1. LaTiVO6 [No. 143]: DFT-r2SCAN formation energy -3.21 eV atom⁻¹